Within DFT (r2SCAN), a periodically ordered alloy containing 1 Pd_Cu per 16 Cu lattice sites in Cu (Fm-3m) (Cu15Pd (neutral, Im-3m), loaded in tension along [110] with the transverse and shear stresses relaxed) is found to have a transverse strain perpendicular to the loading direction and to [001] at 10% tensile strain of 2.4 %. a germanium dangling bond with two Si back-bonds and one Ge back-bond near the SiO2/Si0.75Ge0.25(001) interface, Si0.75Ge0.25 relaxed (1.4 Å into the Si0.75Ge0.25 from interface 1, total charge +1, reaction: Ge-H + H in a bond of the channel → bare Ge + H2) was studied in DFT (r2SCAN) (remark: one path at one site in one model; the reactants have a lower arrangement; only H's modes are counted; the same calculation in HSE06 missed its lab check), where its change in forward barrier height due to zero-point energy, for hydrogen equals -0.097 eV, its ZPE correction to the forward barrier (D) equals -0.069 eV, its zero-point energy correction to the reverse barrier for hydrogen equals -0.054 eV, its change in reverse barrier height due to zero-point energy, D case equals -0.038 eV, its change in reaction energy due to zero-point energy, for hydrogen equals -0.044 eV and its ZPE correction to ΔE_rxn with D in place of H equals -0.031 eV. Within ωB97M-V//ωB97X-D3(BJ), the gas-phase conversion of Sn(CH3)2Cl2 to Sn(CH3)Cl3 via protonolysis by HCl with release of CH4 (remark: this method missed its lab check on activation energies) is found to have an enthalpic barrier at 298 K from infinitely separated reactants along the singlet reaction path of 116.8 kJ/mol. Within LAK ΔSCF on r²SCAN geometries, a metal with a share of the trapped electrons at an O vacancy holding one H (charge -1; with two electrons trapped on metals) in amorphous InZnO_x (In/Zn = 1/3) (remark: not checked against measurements; a learned potential made the glass; without the cell's charged background, about 0.2 eV higher per unit of positive charge; most sites may ionize in a larger cell; some sites aren't minima in HSE06; some sites include a lasting rearrangement of the glass; most sites are probably less stable than at charge +1) is found to have an In 3d BE shift vs. the defect-free film's In mean (average of 21 In sites) of -0.44 eV, a minimum In 3d core-level binding-energy shift over 21 In sites (relative to the In mean in the defect-free film) of -0.91 eV, a highest indium 3d binding-energy shift among the 21 sites occupied by indium, with that element's mean in the defect-free film taken as zero of -0.02 eV, an average In 3d chemical shift for indium bonded to 3 O (3 sites, relative to the mean indium binding energy in the defect-free film) of -0.28 eV, an average In 3d chemical shift for indium bonded to 4 O (11 sites, relative to the mean indium binding energy in the defect-free film) of -0.49 eV and an average In 3d chemical shift for indium bonded to 5 O (3 sites, relative to the mean indium binding energy in the defect-free film) of -0.48 eV. Arsenic on the phosphorus sublattice at the P-core 30° Shockley partial dislocation in InP (F-43m) (Burgers vector 1/6⟨112⟩, line along ⟨110⟩, glide plane (111), core structure: glide set, with its core atoms paired along the line, one defect per 16.7 Å of line) was studied in DFT (r2SCAN) (remark: this method missed its lab check in Si), where its dislocation binding energy for a Fermi level 0.49 eV above the valence band maximum, positive if attractive equals 0.09 eV and its dislocation binding energy for a Fermi level 0.99 eV above the valence band maximum, positive if attractive equals 0.11 eV. water-induced Si–O bond scission in aqueous Si(OSiH3)F2-OSiH3 (a molecular model of SiO2) (1 further explicit water, in pure water, associative path) was studied in r²SCAN-D4/SMD//B3LYP-D4 (remark: this method missed its lab check), where its relative Gibbs energy of the pre-reactive complex (25 °C, separated reactants as zero) equals 19.0 kJ/mol, its G_rel of the 1st TS (forming Si–O bond, 25 °C, zero at separated reactants) equals 33.5 kJ/mol, its ΔG(INT1, adduct) at 25 °C relative to separated reactants equals 28.3 kJ/mol, its ΔG(separated reactants → TS2) at 25 °C with 2 H transfers in TS2 equals 60.3 kJ/mol, its Gibbs free energy change from the separated reactants to the second intermediate, an adduct, at 25 °C equals 41.0 kJ/mol and its relative Gibbs energy of TS3 (Si-O scission, 25 °C, separated reactants = 0) equals 42.8 kJ/mol. Within hybrid DFT (HSE06), interstitial O near the interface of amorphous SiO2 on amorphous InGaZnO4 (4.7 Å into the amorphous InGaZnO4 from interface 1, bonded to 1 In + 1 O + 1 Zn at charge +2, bonded to 1 Ga + 1 In + 1 Zn at charge -2) (remark: one site in one model) is found to have a total spin magnetisation in charge state -2 of 0.00 Bohr magnetons, a shortest bond length of the O atom, to Ga, charge state -2 of 1.915 angstrom and an IAO charge of the O atom, charge state -2 of -0.97 e. Within DFT (r2SCAN), interstitial O next to a vacancy of Zr in ZrSi2 (Cmcm) (remark: another form has nearly the same energy) is found to have an Ω_rel (supercell size: 216 sites) of -0.5 Å3, a d_min(defect–Si) of 1.68 angstrom, an O–vacancy-centre distance of 1.71 angstrom and a Q_Bader(O), defect atom of -1.69 e. An interstitial nitrogen atom neighboring an aluminum vacancy in ZrAl3 (Pm-3m) was studied in DFT-PBEsol (remark: not checked against measurements), where its ΔEf relative to the most stable N site (Al-rich limit set by E_f = 0 for a native defect) equals 0.76 eV, its ΔEf relative to the most stable N site (Zr-rich limit set by E_f = 0 for a native defect) equals 0.01 eV and its ΔEf relative to the most stable N site (midpoint chemical potentials) equals 0.24 eV. Within DFT (r2SCAN), a tin-on-hafnium substitution neighboring an interstitial copper atom in baddeleyite-type HfO2 (charge state +1) (remark: such values missed their lab check) is found to have an initial-state O 1s core-level binding-energy shift relative to the perfect crystal (single atom 3.1 Å from the defect center, lower value of the 2 inequivalent sites at that distance) of 0.34 eV, an initial-state chemical shift of the oxygen 1s binding energy, referenced to the perfect lattice, for the atom with the higher value of 2 distinct kinds lying 3.1 Å from the centre of the defect of 0.43 eV and an O 1s EB(defective) − EB(pristine) in the initial-state picture for an atom 3.4 Å from the defect centre of 0.28 eV. Interstitial O paired with Ru substituting for Mo in Mo (Im-3m) (108-site supercell, pair distance 1.96 Å, no shared host neighbors, O coordinated to 4 Mo) was studied in PBEsol on rescaled r²SCAN geometries (remark: not checked against measurements; the interaction reaches far, so further shells and periodic images may matter), where its binding energy Eb (positive values indicate an attractive interaction) equals 0.148 eV. Antisite carbon on the silicon sublattice neighboring a scandium-on-silicon substitution in 4H-SiC (P63mc) (4H polytype, charge -1, on the Si site with 4 C at 1.88 to 1.89 Å, atom: C with 3 Si at 1.82 to 1.83 Å and 1 Sc at 2.12 Å, 2.1 Å from the defect) was studied in PBEsol ΔSCF on r²SCAN geometries (remark: such values missed their lab check), where its C 1s binding energy shift with respect to the corresponding site in the pristine bulk equals -1.35 eV and its C 1s BE shift referenced to the mean over C sites in the pristine host equals -1.38 eV. Within transition-state theory with Eckart tunneling on PW6B95-D3(BJ)//ωB97X-D3(BJ), gas-phase abstraction from Nb(CH3O)5 by CH3 to form Nb(CH3O)4(HCHO) and CH4 (remark: not checked against measurements) is found to have a log10 of the bimolecular rate constant in cm³/(molecule·s) at 100 °C (high-pressure limit) of -17.1, a log10 of the bimolecular rate constant in cm³/(molecule·s) at 200 °C (high-pressure limit) of -16.5, a log10 of the bimolecular rate constant in cm³/(molecule·s) at 300 °C (high-pressure limit) of -16.0 and a log10 of the bimolecular rate constant in cm³/(molecule·s) at 400 °C (high-pressure limit) of -15.6. Within rev-vdW-DF2//r²SCAN+rVV10, the etch step (*N)2(*NH)Hf(NH2) + HF(g) + H2O(g) → (*N)2(*NH)HfF + H2O(g) + NH3(g) (HF replacing NH2, with H2O as the proton's relay; Hf in place of the reacting Si atom; the site also has a dative bond to *NH) on β-Si3N4(0001) with a mixed termination of 6.0 NH2 nm⁻² and 6.0 NH nm⁻² (periodic slab with a lateral area of 1.50 nm²) (remark: not checked against measurements; a proton is already shared or passed in the adsorbed state) is found to have a ΔE_ads of the co-adsorbed reactant pair (negative if favorable) of -1.68 eV. Within binary-encounter-Bethe (BEB) theory on G0W0 levels//ωB97X-D3(BJ), gaseous PbH2 (name: lead dihydride) (remark: not checked against measurements; too low, as an outer core shell is left out) is found to have an electron-impact TICS at 70 eV of 5.71 Å², an electron-impact TICS at 100 eV of 5.06 Å², an electron-impact TICS at 200 eV of 3.52 Å², an electron-impact TICS at 500 eV of 1.87 Å² and an electron-impact TICS at 1000 eV of 1.09 Å². Within TASK, O substituting for N near the interface of SiO2 on Si3N4 (2.4 Å deep in the a-Si3N4 layer measured from interface 2, bonded to 3 Si) (remark: one site in one model; shallow levels aren't counted) is found to have a q for E_VBM ≤ EF ≤ E_CBM in a-Si3N4 of 1 e. The recoil ejection of ZrF from the surface of fluorinated monoclinic ZrO2(001) with a bridging-F coverage of 7.5 nm⁻² (outward-normal kick to the whole ZrF group incl. shared ligands, 4 Zr-O, 1 Zr-F and 1 F-Zr bonds to the surface, Zr 1.14 Å below the highest atom, 1.07 nm² cell, 0 K, one trajectory, 12.28 eV recoil, departing fragment = kicked atoms plus ligands that stayed on them, minus any that broke away) was studied in r²SCAN molecular dynamics (remark: may be off, as the trajectory didn't conserve energy well), where its peak retarding force on the leaving fragment equals 5.92 eV/Å and its rise of the leaving fragment at the point of greatest force pulling it back equals 0.49 angstrom. Within r²SCAN on r²SCAN+rVV10 geometries, a Si atom (in C5H13O2Si; bonded to 2 O and C, and to W of the surface) of reacted Si(nPr)(OMe)3 (split into C5H13O2Si (on W) and CH3O (on W)) on clean W(110) surface (surface coverage 0.67 nm⁻²) (remark: other products may be lower) is found to have a Bader atomic charge q(Si) in the electronic ground state of 1.89 e, a Bader charge of Si with the core hole (hole charge included) of 1.43 e and a screening electrons gained by the adsorbate with the core hole (Bader count, which overstates charge transfer) of 0.93. A C atom (bonded to 2 H and 2 C; one of 4 alike) of intact adsorbed HexSH on amorphous Al2O3 surface at a coverage of 7.2 OH per nm² (surface coverage 0.45 nm⁻²) was studied in HSE06 ΔSCF on r²SCAN+rVV10 geometries (remark: its lab check passed, but had no case like this; one small patch, and a learned potential made the glass; the surface is metastable, as it has a lower form), where its C 1s binding energy (referenced to the vacuum level of the adsorbate-free surface, calibrated to one measured line) equals 290.18 eV. a-InGaZnO (In:Ga:Zn = 3:1:1) (pristine) was studied in HSE06 ΔSCF on r²SCAN geometries (remark: such values missed their lab check; a learned potential made the glass), where its Δ⟨EB(O 1s) − EB(Ga 2p)⟩ relative to crystalline β-Ga2O3, mean of 8 quenched samples equals -0.40 eV, its change in the mean binding-energy difference O 1s minus Ga 2p relative to crystalline β-Ga2O3, lowest of 8 quenched samples equals -0.46 eV, its Δ(mean ΔBE O 1s − Ga 2p) vs crystalline β-Ga2O3, highest among 8 quenched samples equals -0.32 eV, its sample-to-sample variation (1σ) of the shift in the average O 1s minus Ga 2p binding-energy separation for 8 quenched samples equals 0.04 eV, its shift in mean EB(O 1s) − EB(In 3d) with respect to crystalline In2O3, mean over 8 quenched samples equals -0.02 eV and its lowest shift among 8 quenched samples in the mean O 1s minus In 3d binding-energy difference, referenced to crystalline In2O3 equals -0.11 eV. An O atom (bonded to 2 In and 2 Zn; 3.83 Å from the defect) at an O vacancy with one H 2.4 Å away (charge -1; as H on metal; the missing O was bonded to 2 In and 2 Zn; the metals nearest to the vacant site are In at 1.8 Å, Zn at 2.2 Å, In at 2.4 Å, Zn at 2.4 Å and Zn at 3.5 Å) in amorphous InZnO_x (In/Zn = 1/2) was studied in DFT (r2SCAN) (remark: not checked against measurements; a learned potential made the glass; it may ionize in a larger cell; metals trap two of the electrons, and in HSE06 such forms are almost never as stable as charge +1; without the cell's charged background, about 0.2 eV higher per unit of positive charge; with the core hole its sign may differ), where its O 1s binding energy shift in the initial-state approximation, relative to the O mean in the pristine film equals 0.10 eV and its change in the atom's initial-state O 1s binding energy on introducing the defect equals -0.04 eV. A gallium-on-titanium substitution in rutile TiO2 (net spin moment: 2 μB for charge +1, 1 μB for charge 0) was studied in DD-r²SCAN (remark: depends on the cell's size; the host itself traps this carrier about as well), where its transition level ε(0/1+) measured from the VBM equals 0.36 eV and its transition level ε(0/1+) measured down from the CBM equals 3.11 eV. Within r²SCAN with a full core hole, an O atom (neighbours Ga at 1.79 Å (which has 4 O), In at 2.00 Å (4 O); 2.5 Å from the defect) at an O vacancy (charge +2; the missing O was bonded to 4 Ga; nearest metals Ga at 2.2 Å, Ga at 2.3 Å, Ga at 3.1 Å, Ga at 3.1 Å and Ga at 3.1 Å) in amorphous InGaO_x (In/Ga = 1/5) (broadening width 1 eV, energies corrected to reproduce the experimental peak in ZnO) (remark: not checked against measurements; a learned potential made the glass; includes a lasting rearrangement of the glass) is found to have a cross section at the 1st of 4 maxima in the O K-edge NEXAFS spectrum of 0.50 Mb, a X-ray absorption cross-section σ at the 2nd of 4 O K-edge peaks of 0.73 Mb, an O K-edge XANES intensity at the top of peak 3 of 4 (as a cross section) of 0.70 Mb and an absolute height of the 4th of 4 oxygen K-edge XAS peaks of 0.72 Mb. Within binary-encounter-Bethe (BEB) theory on G0W0 levels//ωB97X-D3(BJ), gaseous Ti(OMe)4 (name: tetramethoxotitanium) (remark: not checked against measurements) is found to have an electron-impact TICS at 12 eV of 0.838 Å², an electron-impact TICS at 15 eV of 2.75 Å², an electron-impact TICS at 20 eV of 7.67 Å², an electron-impact TICS at 30 eV of 14.9 Å², an electron-impact TICS at 50 eV of 21.4 Å² and an electron-impact TICS at 70 eV of 23.3 Å². An interstitial argon atom in zinc blende AlP (F-43m) was studied in DFT (r2SCAN), where its QTAIM charge of the Ar atom with the defect in the 0 charge state equals -0.26 e. the reaction Ni(CH2CHCH2)(Cp)* → Ni(CH2CHCH2)* + (Cp)* on Si-terminated NiSi2(111) precovered with 5.2 CH3 per nm² (simulation cell of 1.15 nm² in the surface plane) was studied in RPBE//rev-vdW-DF2 (remark: DFT didn't follow the whole path; the clean surface's value is doubtful; it binds differently on the clean surface), where its change in apparent activation energy relative to the clean surface, both measured from the gas phase equals 1.87 eV. the reaction CoH(PF3)4* → CoH(PF3)3* + PF3* on Co/Si-terminated CoSi(100) precovered with 20.5 Co per nm² (1.56 nm² cell) was studied in harmonic transition-state theory on rev-vdW-DF2 (remark: this method missed its lab check on clean surfaces' barriers; the path may rise further; only an estimate, as no saddle converged; may be too fast, as any rise to the separated fragments isn't counted; further bonds break past the saddle), where its log10 of the reaction probability per gas-surface collision at 300 °C equals -1.7. A nitrogen-on-oxygen substitution neighboring an interstitial lithium atom in alpha-quartz SiO2 (μ_tot(q = -1) = 1 μB, μ_tot(q = -2) = 0 μB, q = -1 in a metastable atomic configuration) was studied in DFT (r2SCAN) (remark: one charge is never the lowest (negative U); the pair isn't bound at some charges; one vibration describes it poorly; such barriers missed their lab check, and real ones can be far lower), where its height of the crossing point above the initial-state minimum in the configuration coordinate diagram, electron capture at q = -1 equals 1.65 eV. Within r²SCAN with HSE06 band edges, a tungsten-on-magnesium substitution in Al2MgO4 spinel (Fd-3m) (under the most favourable growth conditions for the dopant, Δμ_W = 0 eV and Δμ_Mg = -3.01 eV relative to the elemental phases) (remark: an unsure finite-size correction; not checked against measurements) is found to have a charge-state +4 formation energy (EF at the VB maximum) of -8.14 eV, a charge-state +3 formation energy (EF at the VB maximum) of -6.33 eV and a charge-state -3 formation energy (EF at the VB maximum) of 26.88 eV. AlH3(N(CH3)3) adsorbed on Al/Co-terminated CoAl(110) precovered with 6.6 CO per nm² (0.91 nm² cell) was studied in rev-vdW-DF2, where its longest Al–H bond in the adsorbed species equals 1.78 angstrom. An In atom (neighbours O at 2.04, 2.14, 2.15 and 2.23 Å; H at 1.81 Å; nearest metal Zn at 3.10 Å; 1.81 Å from the defect) at an O vacancy holding one H (charge -1; as H on metal; the missing O was bonded to 3 In and 1 Ga; nearest metals In at 2.2 Å, In at 2.6 Å, Ga at 2.7 Å, In at 2.8 Å and In at 3.3 Å) in a-InGaZnO (In:Ga:Zn = 5:1:6) was studied in DFT (r2SCAN) (remark: such values missed their lab check, which had only other elements; a learned potential made the glass; it may ionize in a larger cell; metals trap two of the electrons, and in HSE06 such forms are almost never as stable as charge +1), where its C_Q(¹¹⁵In) equals 308 MHz and its asymmetry ηQ of the quadrupole coupling tensor equals 0.72. Within HISS, a nitrogen-on-oxygen substitution neighboring antisite zinc on the gallium sublattice in ZnGaInO4 (P2/m) (ordered cation arrangement, at the O site with 2 Ga and 2 Zn nearest neighbours, mean distance 1.99 Å, net magnetization 2 μB in charge state 0 and 1 μB in charge state -1, metastable structure in charge state -1) (remark: one charge is never the lowest (negative U); the pair isn't bound at some charges; such values missed their lab check) is found to have an emission FWHM at 0 K for electron capture in charge state 0 of 0.51 eV and a FWHM at 0 K of the luminescence from hole capture by a centre of charge -1 of 0.45 eV.